According to HSE12, PdSb2U (P4/nmm, #129) has a calculated band gap of 0.00 eV. According to BEEF-vdW, CoGa2 (Fddd) has a calculated band gap of 0.00 eV. At the HSE06 level, WC-type zirconium monotelluride (+1.5% uniaxial strain along [1-100]) shows a calculated band gap of 0.00 eV. According to MGGAC, GePb8Sn (Imm2, #44) has a calculated band gap of 0.00 eV.